GAM gives gallium-site thallium in GaZn3Pt4 in C2/m (1 out of 4) a density of states within about 0.4 eV of the Fermi level of 0.231 states/eV per atom.

PBEsol gives a neutral sulfur-site vacancy in Y2CS in R-3m (28-atom host supercell) a density of states within about 0.4 eV of the Fermi level of 0.214 states/eV per atom.

PBEsol predicts that the (100) surface of Fe7Ir in I4/mmm (10.1 Å film) has a density of states within about 0.2 eV of the Fermi level of 1.032 states/eV per atom, a spin polarisation near the Fermi level of 7.38 % and a largest spin moment on one atom of 2.715 μB.

HSE06 gives a SnPbTe2(11-20) slab in R3m (6.6 Å thin film) an ionization potential of 4.68 eV.

vdW-DF-C09 predicts that AlZnY2 in Fm-3m has a density of states within about 0.2 eV of the Fermi level of 0.632 states/eV per atom and a mean Fermi velocity of 3.650 10⁵ m/s.

LDA predicts that PtSn2S2Se4 in Cm (remark: doubtful: it includes the strain energy of another functional's geometry) has a formation energy of -0.44 eV/atom.

HSE06 gives MgRh6SiAs3 in P-6m2 a formation energy of -0.86 eV/atom.

HSE06 predicts that Cu2Pd3W in P4/mmm has a calculated band gap of 0.00 eV.

r²SCAN+rVV10 predicts that a Ni3Ca2O8(110) slab in C2/m (5.0 Å thin film) has a calculated band gap of 0.42 eV.

HSE06 gives IrSc6O12 in R-3 a formation energy of -3.06 eV/atom.

OFR2 gives carbon-site germanium (next to 3 Nb and 1 Si) in Mo2NbSiC4 in P3m1 (1 out of 16) a density of states within about 0.4 eV of the Fermi level of 0.516 states/eV per atom.

r²SCANh gives ordered InP0.75As0.25 in P-4m2 a calculated widest gap near the Fermi level of 1.221 eV and a calculated gap between filled and empty levels of 1.221 eV.

HSE06 gives an AlZn4Ti5(110) slab in P4/mmm (7.9 Å thin film) (remark: doubtful: it includes the strain energy of another functional's geometry) a surface energy of 1.74 J/m2.

HSE06 predicts that iron-site ruthenium in Sn4Pt2Fe in P-1 (1 out of 4) has a density of states within about 0.4 eV of the Fermi level of 0.251 states/eV per atom, a spin polarisation near the Fermi level of -1.83 %, a net spin moment of the cell of 2.991 μB and a largest spin moment on one atom of 3.223 μB.

r²SCAN+rVV10 predicts that a neutral oxygen-site vacancy (next to 2 Ge) in melilite-type CoSr2Ge2O7 (48-atom host supercell) has a net spin moment of the cell of 12 μB and a largest spin moment on one atom of 2.542 μB.

HSE06+D3(BJ) predicts that a sheet of Ti2CF2 in P-3m1 (1 layer) has a work function of 4.53 eV.